the CoCrP₂(001) surface in P2₁/m (17.3 Å thick layer) was studied in PBEsol, where its work function Φ equals 5.23 eV.
Within r2SCAN+rVV10, the Fe₂CoNi(112̄0) surface in R3m (6.2 Å thick layer) is found to have a calculated Eg of 0.00 eV.
Within PBEsol, the (100) surface of AuCu5 in Cmmm (3.7 Å film) is found to have a calculated Eg of 0.00 eV.
Within r2SCAN, the VPd₆Cu₅(010) surface in Cmmm (17.5 Å thick layer) is found to have a work function Φ of 4.64 eV.
MnFe₃Co in Cmmm was studied in PBEsol, where its bulk modulus B equals 231 GPa.
Within LDA, the Ni_Ag defect (site 2 of 2) in Ag₂GaBO₄ in I4̄ (25% Ni-doped) is found to have a total spin magnetic moment of the cell of 1.052 Bohr magnetons and a largest local spin magnetic moment μ_spin of 0.971 Bohr magnetons.
Zr₆ZnBiSb in P6̄ was studied in WC (remark: doubtful: it includes the strain energy of another functional's geometry), where its energy relative to the composition-weighted average of Zr₆ZnSb₂ and Zr₆ZnBi₂ in their P6̄2m forms equals 0.033 meV atom⁻¹.
the MgCd₄O₅(100) surface in I4̄ (7.8 Å thick layer) was studied in HSE06, where its VBM depth below vacuum equals 6.20 eV.
A neutral Ta vacancy in TaNi3 in P63/mmc (24-atom cell) was studied in PBEsol, where its average DOS within approximately ±0.4 eV of the Fermi level equals 0.494 states/eV per atom.
Zr₂Ag₃PdSn₂ in Pn3̄m was studied in mBEEF, where its V/N equals 18.8 Å³/atom.
Within PBEsol+DMFT, HfNb₂VN₄ in P3m1 is found to have a largest persistent d-electron local moment in the paramagnet of 0.191 Bohr magnetons and a max. instantaneous d moment of 1.732 Bohr magnetons.
Within HSE06, Pb₄S₃ in C2/m is found to have a V/N of 27.3 Å³/atom.
Within PBEsol, the Ni_Sb (q = 0) defect (site 2 of 3) in La₂NiCdSb₄ in P4̄m2 (32-atom simulation cell) is found to have an average DOS within approximately ±0.4 eV of the Fermi level of 0.527 states/eV per atom.
Ta₈Pd in I4/mmm was studied in MACE-MPA-0 (machine-learned potential), where its V/N equals 18.0 Å³/atom.
W₂TiVO₈ in Imm2 was studied in r2SCAN, where its average DOS within approximately ±0.4 eV of the Fermi level equals 0.474 states/eV per atom.
The In_Si defect (next to 3 C and 1 Ge) in SnSi₃C₂Ge₂ in P3m1 (substituted fraction x = 1/12) was studied in PBEsol, where its average DOS within approximately ±0.4 eV of the Fermi level equals 0.088 states/eV per atom.
Within PBEsol, the MnAu₂Ag₆(001) surface in C2/m (18.1 Å thick layer) is found to have a total magnetic moment per atom of 0.48 Bohr magnetons per atom.
Within r2SCAN, the Rh₂AsSb(001) surface in P2₁/c (8.7 Å thick layer) is found to have an average DOS within approximately ±0.2 eV of the Fermi level of 0.620 states/eV per atom.
Within revTPSS, Nb₃WPt₂Al₆ in R3m (remark: doubtful: it includes the strain energy of another functional's geometry) is found to have an energy relative to the composition-weighted average of W₂PtAl₃ and Nb₂PtAl₃ in their R3̄m forms of -16.51 meV atom⁻¹.
An ultrathin sheet of orthorhombic palladium disulfide (2-layer-thick film) was studied in r2SCAN+rVV10, where its average nearest-neighbor distance equals 2.164 Å, its thickness between the outermost atoms equals 5.050 Å and its mean interlayer distance equals 3.760 Å.
CsBiSe₂ in R3̄m was studied in HSE06, where its calculated largest energy gap near the Fermi level equals 1.577 eV and its calculated E_LUMO − E_HOMO equals 1.577 eV.
the Zn₆S₅Se(101̄0) surface in P31m (5.7 Å thick layer) was studied in GAM, where its electron affinity χ equals 3.35 eV.
The H_O defect (site 1 of 3) in K₂S₂O₅ in P2₁/m (substituted fraction x = 1/20) was studied in HSE06, where its length of lattice vector a equals 7.222 Å, its lattice parameter b equals 6.223 Å, its c-axis length equals 7.528 Å, its average distance from the dopant site to its nearest neighbor equals 1.384 Å and its change in average atomic volume equals 2.624 %.
Within PBEsol, the (11-20) surface of RhCu2Al3 in P-3m1 (4.2 Å film) is found to have a work function Φ of 4.79 eV.